{"compound": "InGaAl2O6", "space_group": "Cm", "system": "under uniaxial strain of +1% in the [100] direction, other dimensions fixed", "method": "PBE", "energy relative to the unstrained cell [meV/atom]": 0.532, "uniaxial stress, positive in tension [GPa]": 1.877}
{"compound": "LuVHg", "space_group": "I4mm", "method": "PET-OMat-S (machine-learned potential)", "remark": "not the ground state", "lowest optical phonon at the zone centre (negative if imaginary) [cm⁻¹]": 88.30}